Simulation summary

formula, symmetry, system, functional, remark, result
gaseous Fe(dmbd)(CO)3, -, "name: tricarbonyl(2,3-dimethylbutadiene)iron", binary-encounter-Bethe (BEB) theory on Hartree-Fock orbitals with an ωB97M-V threshold, not checked against measurements; its ionization threshold is unsure, "electron-impact ionization rate coefficient (Maxwellian electrons, kT = 2 eV) 6.2e-16 m³/s; electron-impact ionization rate coefficient (Maxwellian electrons, kT = 3 eV) 4.1e-15 m³/s; electron-impact ionization rate coefficient (Maxwellian electrons, kT = 5 eV) 2.5e-14 m³/s; electron-impact ionization rate coefficient (Maxwellian electrons, kT = 10 eV) 1.4e-13 m³/s"
"amorphous SiO2 bearing F, in a rearranged configuration", -, "one impact of a neutral 35 eV Ar atom, 0° incidence (along the normal), aimed 0.1 Å from the top Si atom, passing an F 0.8 Å above the top at 0.89 Å and an Si 0.4 Å below the top at 0.10 Å, slab temperature 0 K, at the time the force on the projectile peaks", r2SCAN+rVV10 on r2SCAN geometries, "not checked against measurements; one trajectory, not a mean; a learned potential made the glass", potential energy (relative to the slab at rest and the projectile far away) 9.01 eV
a-Ga2O3, -, "Ga atom (with a share of the trapped electrons; neighbours O at 1.91, 1.95 and 2.01 Å; nearest metal Ga at 2.45 Å; 1.63 Å from the defect) at an O vacancy with one H 2.5 Å away (charge -1; as H on metal; the missing O was bonded to 3 Ga; the metals nearest to the vacant site are Ga at 1.1 Å, Ga at 1.6 Å, Ga at 2.5 Å, Ga at 3.1 Å and Ga at 3.4 Å)", HSE06 on r2SCAN geometries, such values missed their lab check; a learned potential made the glass; metals trap two of the electrons, quadrupole coupling C_Q of ⁷¹Ga -27.5 MHz; field-gradient asymmetry η 0.43
In-Ga-O in the amorphous phase (In:Ga at. ratio 3:1), -, "In atom (bonded to 5 O; to 6 O without the defect; 2.38 Å from the defect) at an O vacancy holding two H (charge +2; as one H on metal and a hydroxyl; the missing O was bonded to 3 In and 1 Ga; nearest metals Ga at 2.0 Å, In at 2.1 Å, In at 2.2 Å, In at 2.4 Å and In at 3.6 Å)", LAK on r2SCAN geometries, "such values missed their lab check, which had only other elements; a learned potential made the glass", quadrupole coupling C_Q of ¹¹⁵In -102 MHz
Co atom dissolved interstitially in amorphous As2Se3, -, "net charge -1, Fermi energy at midgap, cell average over ground-state sites", HSE06 on r2SCAN geometries, not checked against measurements; a learned potential made the glass; the guest binds to a flaw of the glass in some cells, solution energy (against a free Co atom) -3.70 eV
Co(0001) (clean surface), -, "ordered monolayer of the carboxylic acid C7H5F9O2 (R-COOH → RCOO* + ½ H2, R = 1H,1H,2H,2H-perfluorohexyl), molecular coverage 3.81 nm⁻², 2 per periodic cell", r2SCAN+rVV10 on rev-vdW-DF2 geometries, not checked against measurements; uncertain by about 0.2 μB, change in the ferromagnetic slab's spin moment on coating 0.4 μB per molecule
reaction C2* → 2 C* on Al/Co-terminated CoAl(110) precovered with 14.3 Al per nm², -, slab cell with a surface area of 0.91 nm², harmonic transition-state theory on optB88-vdW//rev-vdW-DF2, "the same calculation in rev-vdW-DF2 missed its lab check on clean surfaces' barriers; the surface itself rearranges; the barrier may be too high, as the path starts above the reactants' lowest state", "log10 of the backward rate constant in s⁻¹ (300 °C, per site at unit coverages) -3.2"
pristine C54 TiSi2(001), -, "C atom (bonded to 3 H and N; one of 8 alike) of intact adsorbed Ta(NMe2)5, 0.64 nm⁻² coverage", RPBE ΔSCF on r2SCAN+rVV10 geometries, "its lab check passed, but had no case like this; the thin slab distorts; the surface is metastable, as it has a lower form; at best metastable, as a reacted form is lower; the hole is probably overscreened in this small cell", "core-level C 1s binding energy (from the Fermi level, calibrated to one measured line) 285.77 eV"
GaSb (F-43m) with 6.25% of the Ga atoms replaced by Cd (1.1×10²¹ cm⁻³), -, "neutral dopant superlattice, r2SCAN+rVV10 cell parameters of the undoped host", r²SCAN, not checked against measurements, calculated change in the band gap from the dopants' lattice strain alone -0.069 eV
diamond cubic Si, Fd-3m, "Zn on Si's site next to interstitial Li, charge 0, spin 1/2, about C1 symmetry, nucleus: Si with 4 Si at 2.35 to 2.36 Å, 3.81 Å from the atom with the most spin", r2SCAN on HSE06 geometries, probably depends on the cell's size, net spin on the atom (in its Voronoi cell) 0.020 electrons
SiHCl3* dissociation to SiHCl2* + Cl* on the (112) face of Si-terminated tetragonal WSi2 carrying 4.8 CH3 per nm², -, slab cell with a surface area of 1.24 nm², RPBE//rev-vdW-DF2, "the barrier may be too high, as the path starts above the reactants' lowest state; the layer rearranges into a higher form than its reference, and a lower one may exist; the reactant is unbound in this method, so this means little", activation barrier from the adsorbed reactant 2.62 eV
In at the Σ13 (510)[001] symmetric tilt grain boundary in fcc Cu, -, one solute atom per 0.98 nm², r²SCAN, only its sign was checked against measurements, Rice-Wang change in the work of separation per solute atom (negative if embrittling) (solute left where the cleavage finds it) -0.04 eV; change in the work of separation per area (solute left where the cleavage finds it) -0.01 J/m²
"aqueous conversion of [MnBr(H2O)5]⁺ (octahedral, sextet) to [MnBr(H2O)4]⁺ (trigonal bipyramidal, sextet)", -, any H2O consumed or released counted as liquid water, r2SCAN-D4/SMD//B3LYP-D4 with no outer waters, not checked against measurements, standard Gibbs energy change at 25 °C 12.0 kJ/mol
α-Al2O3, R-3c, "La on Al's site, net spin 1 μB at charge +1 and 0 μB at charge 0", r2SCAN + one-dimensional multiphonon theory with HSE06 coupling, "from an extrapolated curve; near or past the s-wave limit, so it only shows fast capture; such values missed their lab check badly, and real capture can be far faster", direct multiphonon capture cross-section at 300 K (hole capture at charge 0) 6.7e-15 cm²
In-Ga-O in the amorphous phase (In:Ga at. ratio 2:1), -, "O atom (bonded to 3 In and 1 Ga; 3.65 Å from the defect) at an O vacancy (charge +2; the missing O was bonded to 4 In; nearest metals In at 2.3 Å, In at 2.4 Å, In at 2.5 Å, In at 2.8 Å and In at 3.0 Å)", HSE06 on r2SCAN geometries, such values missed their lab check; a learned potential made the glass, quadrupole coupling C_Q of ¹⁷O -2.27 MHz
*BH2OCH(CH2N(CH3)2)(CH3) → *dmap + *BH2 step on nickel (111), -, dmap: 1-dimethylamino-2-propoxide, rev-vdW-DF2, "this method missed its lab check; a lower, chelated state may have been missed", activation barrier from the adsorbed reactant 1.08 eV
Ga-Zn-O in the amorphous phase (Ga:Zn at. ratio 2:1), -, O atom (of those within 4 Å) whose 1s level changes most at an O vacancy (charge +2), LAK with a full core hole on r2SCAN geometries, such values missed their lab check; a learned potential made the glass; some sites include a lasting rearrangement of the glass, "onset of the O K-edge absorption (where the cross-section reaches 0.25 Mb, with 1 eV broadening, calibrated to ZnO's measured peak, mean over 34 sites) 532.47 eV; onset of the O K-edge absorption (where the cross-section reaches 0.25 Mb, with 1 eV broadening, calibrated to ZnO's measured peak, lowest of 34 sites) 531.45 eV; onset of the O K-edge absorption (where the cross-section reaches 0.25 Mb, with 1 eV broadening, calibrated to ZnO's measured peak, highest of 34 sites) 533.12 eV; scatter (1σ) of the onset of the O K-edge absorption (over 34 sites) 0.38 eV; onset of the O K-edge absorption (where the cross-section reaches 0.25 Mb, with 1 eV broadening, calibrated to ZnO's measured peak, mean over the 14 sites where it's bonded to 2 Ga and 1 Zn) 532.46 eV; onset of the O K-edge absorption (where the cross-section reaches 0.25 Mb, with 1 eV broadening, calibrated to ZnO's measured peak, mean over the 3 sites where it's bonded to 2 Ga and 2 Zn) 532.82 eV"
Ga-Zn-O in the amorphous phase (Ga:Zn at. ratio 5:1), -, "O atom (bonded to 3 Ga; 3.68 Å from the defect) at an O vacancy (charge +2; the missing O was bonded to 3 Ga; nearest metals Ga at 2.1 Å, Ga at 2.6 Å, Ga at 2.7 Å, Ga at 2.9 Å and Ga at 3.8 Å)", LAK on r2SCAN geometries, such values missed their lab check; a learned potential made the glass; includes a lasting rearrangement of the glass, quadrupole coupling C_Q of ¹⁷O 5.47 MHz
heterostructure of monolayer WSe2 on polar monolayer CuBiP2Se6, -, "WSe2 (2×2) on the copper side of the polar monolayer (1×1), the latter strained to match and polarized toward the interface", optB86b-vdW, not checked against measurements, valence band edge of WSe2 relative to the vacuum below the polar layer -5.621 eV; conduction band offset (WSe2's edge minus the polar layer's) 0.576 eV; conduction band edge of WSe2 relative to the vacuum below the polar layer -4.072 eV
cyclo[CH(O)CH2CH2CHCHCH2CH2CH]_ad + O_ad → cyclo[C(O)CH2CH2CHCHCH2CH2CH]_ad + OH_ad on the (111) surface of Pt, -, -, optB88-vdW//rev-vdW-DF2, the same calculation in rev-vdW-DF2 missed its lab check, activation barrier from the separately adsorbed reactants 1.46 eV
H_i in the interfacial region of GeO2 on Ge(110), -, "host a-GeO2, depth from interface 2: 1.3 Å, bonded neighbors: 1 O at q = +1, 1 O at q = -1", HSE, "one site in one model; a metastable level; its rebonding leaves an atom further out short of a bond; the H stays a proton, with its electrons on the stack's own atoms; its depth differs with its charge; this method missed its lab check; includes rebonding", vertical level above valence band of Ge (charge 0 to -1) 0.96 eV; relaxation energy after the vertical transition (charge 0 to -1) 0.39 eV; mass-weighted displacement ΔQ between the charge states (0/-1) 16.5 amu^½ Å
amorphous 2:1:3 indium-gallium-zinc oxide, -, "O atom (bonded to 1 In and 3 Zn at 1.97 to 2.28 Å), pristine structure from quench run 5", r²SCAN, such values missed their lab check; a learned potential made the glass, quadrupole coupling C_Q of ¹⁷O -1.27 MHz; field-gradient asymmetry η 0.13
m-HfO2, -, "pair made of a Ti atom occupying a Hf lattice site and a Li interstitial (Ti_{Hf}–Li_{i}), N↑ − N↓ equivalent to 1 μB at q = +2 and 0 μB at q = +1", r²SCAN, the same atoms are lower as another defect; one charge would lose its carrier to a band; the host also self-traps holes; such energies were too low in their lab check, vertical photoionization energy (hole release from charge +2) 0.63 eV
gaseous CF2I2, -, name: difluorodiiodomethane, G0W0@ωB97X-D3(BJ)//ωB97X-D3(BJ), not checked against measurements, "binding energy of occupied level 11 (counted from the highest, with levels of like energy grouped) 21.6 eV; binding energy of occupied level 12 (counted from the highest, with levels of like energy grouped) 22.4 eV; binding energy of occupied level 13 (counted from the highest, with levels of like energy grouped) 24.3 eV; binding energy of occupied level 14 (counted from the highest, with levels of like energy grouped) 38.3 eV; binding energy of occupied level 15 (counted from the highest, with levels of like energy grouped) 40.1 eV"